First-principles data

[DD-RSH-CAM] ordered Hf0.5Zr0.5O2 in Cmmm, As in an interstitial position (remark: a lower state may be missing; a charge may not be stable; this method missed its lab check): transition level below conduction band (-3/-4) = 0.77 eV
[HISS] near-interfacial P_Si defect with H incorporated in Si3N4-on-Si(001), distance from interface 1 into the Si: 9.3 Å (remark: one site in one model; the passivant doesn't stay bonded at the defect; its depth differs with its charge; not checked against measurements): binding energy (positive if bound) relative to a free H atom (Fermi level at mid-gap of Si) = 0.89 eV, binding energy (positive if bound) relative to a free H atom (Fermi level at the CBM of Si) = 1.59 eV
[r²SCAN+rVV10] a-SiC:H with 42 at.% H (modeled as Si40C44H60), one HCl molecule, at one cell's bottleneck, in a ring of 9 Si and 9 C atoms, centred 1.63 Å from the nearest atom of the undisturbed glass, closest contact H to H 1.46 Å (remark: the glass is a bond-switching model; for the intact gas, which may also react with the glass): length of the hop over the barrier = 6.4 Å, largest net move of an atom of the glass in the hop over the barrier = 1.1 Å, barrier of that single hop from its shallower side (at coarser settings) = 1.46 eV, barrier of that single hop from its deeper side (at coarser settings) = 2.69 eV
[DD-r²SCAN] c-boron nitride, vacant N site, total spin moment of 1 μB in the 0 charge state and 0 μB in the -1 charge state: transition level above valence band (0/-1) = 5.22 eV, transition level below conduction band (0/-1) = 1.46 eV